DFT results

formula, system, theory, remark, reaction energy from the separated reactants to the adsorbed products [eV]
amorphous HfO2 with 6.7 OH per nm², "reaction Hf(NMe2)4 → HfC8H24N4(H)* (in which the surface's O-H bond parts, with what it took from the surface in brackets; Hf(NMe2)4 = tetrakis(dimethylamido)hafnium) at a full inhibitor layer of butanoic acid (bound by nPrCOOH + OH* → C4H7O2* + H2O; 5.0 per nm²), less one molecule per cell,, 1.19 nm² cell", HSE06-D3(BJ)//r2SCAN+rVV10, "not checked against measurements; a product has no bond to the surface, and might desorb; one patch of a glass that a learned potential made", 0.06